{"compound": "MgCdSSe", "space_group": "P3m1", "system": "-0.8% biaxial strain in the (10-10) plane", "method": "DFT (PBE)", "static dielectric constant": 8.7}
{"compound": "KH2PO3S", "space_group": "Cm", "system": "+3% biaxial strain in the (100) plane", "method": "DFT (PBEsol)", "static dielectric constant": 7.2}
{"compound": "chalcopyrite As2SiZn", "space_group": "I-42d", "system": "-3% (100) biaxial strain, out-of-plane dimension fixed", "method": "DFT (PBEsol)", "remark": "doubtful", "static dielectric constant": 13.7}
{"compound": "rutile-type O2Zr", "system": "-1.2% (100) biaxial strain", "method": "DFT (PBE)", "static dielectric constant": 38.1, "experimental value": "unstrained O2Zr (phase not stated): static permittivity 25 (approximate value)"}
{"compound": "O4SiTi", "space_group": "Cmmm", "method": "DFT (PBEsol)", "remark": "doubtful", "static dielectric constant": 102.3, "experimental value": "Ti0.5Si0.5O2 (alloy): static permittivity 23 (sol-gel film calcined at 600 C, 0.5 kHz to 13 MHz, approximate)"}
{"compound": "elpasolite Cl6Cs2LiLu", "method": "DFT (PBE)", "static dielectric constant": 15.3}
{"compound": "wurtzite CdS", "space_group": "P6_3mc", "system": "under uniaxial strain of -2.4% in the [11-20] direction", "method": "DFT-LDA", "remark": "doubtful", "static dielectric constant": 9.6, "experimental value": "unstrained CdS (P63mc): static permittivity 9.4"}
{"compound": "GeO6Sr2Ti", "space_group": "Fm-3m", "system": "cell parameters taken from Sr2ZrGeO6", "method": "DFT (PBEsol)", "static dielectric constant": 137.6}